| formula | case | theory | remark | result |
|---|---|---|---|---|
| amorphous Si3N4 surface with 4.3 NH2 nm⁻² and 4.3 NH nm⁻² | reaction [C2F3O2]* + Ru(tmm)(CO)3 → [C2F3O2]Ru(tmm)(CO)2* + CO (Ru(tmm)(CO)3 = tricarbonyl(trimethylenemethane)ruthenium) at a full inhibitor layer of CF3COOH (bound by CF3COOH + NH2* → C2O2F3* + NH3; 3.4 per nm²), 1.16 nm² surface unit cell, gas-phase pressure of 10 Pa | transition-state theory on optB88-vdW//r2SCAN+rVV10 | not checked against measurements; its edge-sharing tetrahedra may be unusually reactive; one patch of a glass that a learned potential made; the slab has a lower form; with estimated vibrations | log10 of the desorption rate constant of the gaseous product in s⁻¹ at 250 °C 12.9 |
| hydroxylated m-ZrO2(-111) surface (4.5 bridging OH/nm²) | reaction O-H* + HfCl4 → O-HfCl3* + HCl at a full inhibitor layer of bis(dimethylamino)dimethylsilane (bound by SiMe2(NMe2)2 + H* → SiC4H12N* + C2H7N; 2.3 per nm²), less one molecule per cell,, 1.33 nm² surface unit cell, gas-phase pressure of 10 Pa | transition-state theory on r2SCAN+rVV10 | not checked against measurements; with estimated vibrations | log10 of the desorption rate constant of the gaseous product in s⁻¹ at 250 °C 12.5; log10 of the reaction probability per surface collision at 250 °C 0.0 |